DFT results

Mo2N (R-3m) by r²SCAN => C_abs/V of a small sphere in water (400–700 nm) 8.3 μm²/μm³, C_abs/V of a small sphere in water (700–1350 nm) 3.1 μm²/μm³
La2MnAgN (P4/mmm) by r²SCAN => C_abs/V of a small sphere in water (400–700 nm) 24 μm²/μm³, C_abs/V of a small sphere in water (700–1350 nm) 8.8 μm²/μm³
YPt2Ga3 (P6/mmm) by r²SCAN => C_abs/V of a small sphere in water (400–700 nm) 21 μm²/μm³, C_abs/V of a small sphere in water (700–1350 nm) 7.2 μm²/μm³
Hf2NiPd (C2/m) by r²SCAN => C_abs/V of a small sphere in water (400–700 nm) 17 μm²/μm³, C_abs/V of a small sphere in water (700–1350 nm) 5.2 μm²/μm³